Calculations on Mg in fcc Rh (at the Σ7 (321)[1̄11] STGB) (1.23 solute atoms per nm²) with GGA-PBEsol (remark: the same calculation in r2SCAN missed its lab check) yield an E_seg at the most stable site (reference: most stable site in bulk Rh, negative = bound) of -0.21 eV.